{"compound": "antiparallel-stacked ZrSe2 bilayer (interlayer sliding, AbC AcB → AbC BaC)", "system": "anion positions in capital letters, lowest atomic plane first", "method": "LDA", "remark": "not checked against measurements; rough, as the gap is nearly or fully closed; the LDA lacks long-range dispersion", "interlayer binding energy [meV/Å²]": 12.41}
{"compound": "*CH3C(C)C(CH2)CH2 → *CH3C(C)C(CH)CH2 + *H over Ru(10-15)", "method": "optB88-vdW//rev-vdW-DF2", "remark": "the same calculation in rev-vdW-DF2 missed its lab check", "activation barrier from the adsorbed reactant [eV]": 1.10}
{"compound": "amorphous In-Zn-O with In:Zn = 1:1", "system": "O atom (neighbours Zn at 1.94 Å (which has 4 O), In at 2.09 Å (5 O), In at 2.24 Å (6 O), Zn at 2.27 Å (4 O); 1.68 Å from the defect) at an O vacancy (charge +2; the missing O was bonded to 1 In and 3 Zn; nearest metals Zn at 1.9 Å, In at 2.1 Å, Zn at 2.2 Å, Zn at 3.1 Å and Zn at 3.2 Å), 1 eV line broadening, absolute energy scale set by the measured peak of ZnO", "method": "r²SCAN with a full core hole", "remark": "not checked against measurements; a learned potential made the glass", "peak cross-section of the O K-edge absorption (1st of 3 peaks) [Mb]": 1.01, "peak cross-section of the O K-edge absorption (2nd of 3 peaks) [Mb]": 0.68, "peak cross-section of the O K-edge absorption (3rd of 3 peaks) [Mb]": 0.54}
{"compound": "H2O on the bare In0.5Ga0.5As(110) surface", "system": "molecular adsorption, coverage 0.69 nm⁻²", "method": "ωB97M-V//r²SCAN+rVV10", "remark": "the same calculation in r2SCAN+rVV10 missed its lab check; the alloy is an ordered stand-in", "adsorption energy (negative if bound) [eV]": -0.88}
{"compound": "Ti2CN", "space_group": "I41/amd", "system": "Ag migration by the vacancy mechanism, an ordered alloy, on Ti's site, paired with a vacancy of Ti", "method": "RPBE on r²SCAN geometries", "remark": "the same calculation in r2SCAN missed its lab check", "activation energy of diffusion at a fixed vacancy concentration [eV]": 3.29}
{"compound": "alpha-Al2O3", "space_group": "R-3c", "system": "interstitial Au, net spin 1 μB at charge 0 and 0 μB at charge -1", "method": "r2SCAN", "remark": "one charge is never the lowest (negative U); such values missed their lab check", "relaxation energy (charge 0, from the geometry of charge -1) [eV]": 1.60, "Huang Rhys factor (charge 0, from the geometry of charge -1)": 54, "effective phonon energy (charge 0, along the 0/-1 configuration coordinate) [meV]": 24, "relaxation energy (charge -1, from the geometry of charge 0) [eV]": 1.37, "Huang Rhys factor (charge -1, from the geometry of charge 0)": 33, "effective phonon energy (charge -1, along the 0/-1 configuration coordinate) [meV]": 34}
{"compound": "aqueous reaction Si(NH2)3-NH2 + HF + H3PO4 (Si–N cleavage, silicon nitride cluster model)", "system": "microsolvated by 3 additional H2O, c(preassociated etchant) = 1 mol/L, associative path", "method": "LC-ωPBE-D3(BJ)/SMD//B3LYP-D4", "remark": "this method missed its lab check", "Gibbs energy of the reactant complex relative to the separated reactants (25 °C) [kJ/mol]": -42.0, "Gibbs energy of the first transition state relative to the separated reactants (Si-F forms, 25 °C) [kJ/mol]": -13.1, "Gibbs energy of the first intermediate relative to the separated reactants (adduct, 25 °C) [kJ/mol]": -100.7, "Gibbs energy of the second intermediate relative to the separated reactants (adduct, 25 °C) [kJ/mol]": -91.8, "Gibbs energy of the third transition state relative to the separated reactants (Si-O forms and H transfer, 25 °C) [kJ/mol]": -68.7, "Gibbs energy of the third intermediate relative to the separated reactants (adduct, 25 °C) [kJ/mol]": -145.8}
{"compound": "the aqueous cleavage of the Si-Si bond of SiH2(OH)-SiF3 (a cluster model of silicon) by water", "system": "3 further explicit waters, in pure water, associative path", "method": "ωB97M-V/C-PCM//B3LYP-D4", "remark": "this method missed its lab check", "Gibbs energy barrier at 25 °C (largest rise from the reactants or any minimum reached first) [kJ/mol]": 57.6, "log10 of the Eyring rate per bond in s⁻¹ (25 °C, in pure water)": 2.7}